Simulation summary

formula, space group, system, functional, remark, result
trigonal PbAl2ZrO6(10-10) surface, "P-3m1, no. 164", 6.0 Å thick, vdW-DF3-opt2, -, ionization potential 5.50 eV
rhombohedral Ta3WO6, "R3, no. 146", -, DFT-r2SCAN, -, lattice constant a 4.812 Å; lattice constant c 16.83 Å
tetragonal Ir3Ge, "I4/mcm, no. 140", "neutral Ir-site vacancy (VIr) (13-fold site), 32-atom simulation cell", DFT-r2SCAN, -, mean outward shift of the defect site's first shell of neighbours -0.061 Å; largest shift of a host atom 0.338 Å
Cr2Fe5, I4/mmm, "(101) surface, 8.4 Å film", DFT-r2SCAN, doubtful, surface energy 2.42 J/m²